1. rhombohedral LaGaO₃, temperature: 800: self-consistent phonons (a learned potential corrected by r²SCAN, on DFT's structure as the potential relaxed it when warm) lowest static phonon frequency in the supercell at 800 K (SCPH, r2SCAN-corrected potential) 58 cm⁻¹, lowest cell-doubling ω_static (SCPH, 800 K, r2SCAN-corrected MLP) 62 cm⁻¹, static ω(Γ) of the lowest optical branch at T = 800 K (SCPH, ML potential corrected to r2SCAN) 58 cm⁻¹, lattice anharmonicity σ for thermal plus zero-point displacements at 800 K by SCPH with an r2SCAN-corrected machine-learning force field 0.34, equilibrium volume at 800 K (SCPH, r2SCAN-corrected MLIP) 12.10 Å³/atom, vibrational contribution to the free energy at 800 K by SCPH with an interatomic potential corrected to the r2SCAN level -150.3 meV per atom